Compound & Case & Functional & Remark & Result \\
\hline
Hf0.25Zr0.75O2 in the tetragonal P42/nmc phase & unstressed, disorder represented by a single Zr24Hf8O64 quasirandom cell & r²SCAN+rVV10 & - & effective coordination number (ECN) of Hf 6.6; mean interatomic distance from Hf to its bonded neighbors 2.143 Å; effective coordination number (ECN) of Zr 6.7; mean interatomic distance from Zr to its bonded neighbors 2.155 Å; effective coordination number (ECN) of O 3.3; mean interatomic distance from O to its bonded neighbors 2.152 Å \\
Hf-doped CaTiO3 perovskite (2 Hf replacing Ti per 8 f.u.) & SG P21, 1 SQS cell, unstressed & r²SCAN+rVV10 & not checked against measurements & ECN of Hf 6; largest Hf displacement magnitude u_max from ideal positions 0.01 Å; ⟨Ti–X⟩ bond length 1.956 Å; minimum bond length around Ti 1.868 Å; ECN of Ti 5.8; largest Ti displacement magnitude u_max from ideal positions 0.09 Å \\
polar orthorhombic (Pca21) Hf0.5Zr0.5O2 & (111) film at +1% biaxial strain, one quasi-random Hf16Zr16O64 cell & r²SCAN+rVV10 & - & effective coordination number (ECN) of Hf 6.8; mean interatomic distance from Hf to its bonded neighbors 2.139 Å; effective coordination number (ECN) of Zr 6.7; mean interatomic distance from Zr to its bonded neighbors 2.151 Å; effective coordination number (ECN) of O 3.4; mean interatomic distance from O to its bonded neighbors 2.144 Å \\
tetragonal (P42/nmc) Hf0.25Zr0.75O2 with uncompensated vacancies on 6.25% of the O sites & stress-free, one quasi-random Zr24Hf8O60 cell & r²SCAN+rVV10 & - & effective coordination number (ECN) of Hf 6.5; mean interatomic distance from Hf to its bonded neighbors 2.136 Å; effective coordination number (ECN) of Zr 6.3; mean interatomic distance from Zr to its bonded neighbors 2.155 Å; effective coordination number (ECN) of O 3.4; mean interatomic distance from O to its bonded neighbors 2.149 Å \\
SrHfO3 with the perovskite structure & (001) epilayer with -1% biaxial strain, sp. gr. P21/m & r²SCAN+rVV10 & not checked against measurements & ECN of Hf 6; largest Hf displacement magnitude u_max from ideal positions 0.00 Å; largest O displacement magnitude u_max from ideal positions 0.44 Å \\
monoclinic (P21/c) Hf0.5Zr0.5O2 with N on 3.12% of the anion sites and compensating vacancies on 1.56% of the O sites & clamped to the polar phase's (001) plane at 0% biaxial strain, in its own lowest orientation, one quasi-random Hf16Zr16O61N2 cell & r²SCAN+rVV10 & - & effective coordination number (ECN) of Hf 6.6; mean interatomic distance from Hf to its bonded neighbors 2.124 Å; effective coordination number (ECN) of Zr 6.7; mean interatomic distance from Zr to its bonded neighbors 2.141 Å; effective coordination number (ECN) of O 3.4; mean interatomic distance from O to its bonded neighbors 2.132 Å \\
monoclinic (P21/c) HfO2 with uncompensated vacancies on 1.56% of the O sites & clamped to the polar phase's (001) plane at +2% biaxial strain, in its own lowest orientation, Hf32O63 cell & r²SCAN+rVV10 & - & effective coordination number (ECN) of Hf 6.6; mean interatomic distance from Hf to its bonded neighbors 2.122 Å; effective coordination number (ECN) of O 3.4; mean interatomic distance from O to its bonded neighbors 2.124 Å \\
polar Pca2₁ orthorhombic HfO2 & film orientation (111), biaxial strain ε = -3% & r²SCAN+rVV10 & - & effective coordination number (ECN) of Hf 6.8; mean interatomic distance from Hf to its bonded neighbors 2.109 Å; effective coordination number (ECN) of O 3.4; mean interatomic distance from O to its bonded neighbors 2.107 Å \\
Hf-doped rocksalt GaN with Hf on 12.5% of cation sites and charge-compensating cation vacancies on 4.17% & unstressed, disorder represented by a single Ga40Hf6N48 quasirandom cell & r²SCAN+rVV10 & - & effective coordination number (ECN) of Hf 5.8; mean interatomic distance from Hf to its bonded neighbors 2.169 Å; effective coordination number (ECN) of Ga 5.7; mean interatomic distance from Ga to its bonded neighbors 2.103 Å; effective coordination number (ECN) of N 5.5; mean interatomic distance from N to its bonded neighbors 2.113 Å \\
O-deficient monoclinic Hf0.5Zr0.5O2 (P21/c) with 3.12% of O sites vacant and uncompensated & unstressed, disorder represented by a single Hf16Zr16O62 quasirandom cell & r²SCAN+rVV10 & - & effective coordination number (ECN) of Hf 6.8; mean interatomic distance from Hf to its bonded neighbors 2.128 Å; effective coordination number (ECN) of Zr 6.3; mean interatomic distance from Zr to its bonded neighbors 2.138 Å; effective coordination number (ECN) of O 3.4; mean interatomic distance from O to its bonded neighbors 2.133 Å \\
a (100) superlattice of rutile TiO2 and HfO2 & 5 and 1 cation planes in turn, stress-free, space group P2 & r²SCAN+rVV10 & not checked against measurements; the rutile cell can't hold a distortion that may lower it & ECN of Hf 6; largest Hf displacement magnitude u_max from ideal positions 0.00 Å; largest O displacement magnitude u_max from ideal positions 0.12 Å \\
t-Hf0.5Zr0.5O2 (space group P42/nmc) with uncompensated vacancies on 3.12% of the O sublattice & film constrained in plane to the (001) net of the polar phase, biaxially strained by 0%, own lowest-energy orientation, alloy modeled by one Hf16Zr16O62 SQS & r²SCAN+rVV10 & - & effective coordination number (ECN) of Hf 6.3; mean interatomic distance from Hf to its bonded neighbors 2.129 Å; effective coordination number (ECN) of Zr 6.2; mean interatomic distance from Zr to its bonded neighbors 2.153 Å; effective coordination number (ECN) of O 3.2; mean interatomic distance from O to its bonded neighbors 2.140 Å \\
perovskite SrTiO3 with 1 Hf for Ti in 4 formula units & (110) film at +2% biaxial strain, space group P1 & r²SCAN+rVV10 & not checked against measurements; for one orientation of the dopants & ECN of Hf 6; largest Hf displacement magnitude u_max from ideal positions 0.04 Å; ⟨Ti–X⟩ bond length 1.950 Å; minimum bond length around Ti 1.848 Å; ECN of Ti 5.5; largest Ti displacement magnitude u_max from ideal positions 0.17 Å \\
layered hexagonal (held flat) Al0.75Sc0.25N with Ca on 2.08% of the cation sites and Hf on 2.08% of the cation sites & stress-free, one quasi-random Al34Sc12HfCaN48 cell & r²SCAN+rVV10 & - & effective coordination number (ECN) of Hf 4.9; mean interatomic distance from Hf to its bonded neighbors 2.080 Å; effective coordination number (ECN) of N 4.5; mean interatomic distance from N to its bonded neighbors 2.005 Å \\
O-deficient monoclinic HfO2 (P21/c) with 3.12% of O sites vacant and uncompensated & Hf32O62 supercell, cell shape and volume relaxed to zero stress & r²SCAN+rVV10 & - & effective coordination number (ECN) of Hf 6.5; mean interatomic distance from Hf to its bonded neighbors 2.124 Å; effective coordination number (ECN) of O 3.4; mean interatomic distance from O to its bonded neighbors 2.125 Å \\
CaHfO3 with the perovskite structure & (110) thin film at a biaxial misfit strain of -2%, Pnma symmetry & r²SCAN+rVV10 & not checked against measurements & ECN of Hf 6; largest Hf displacement magnitude u_max from ideal positions 0.00 Å; largest O displacement magnitude u_max from ideal positions 0.65 Å \\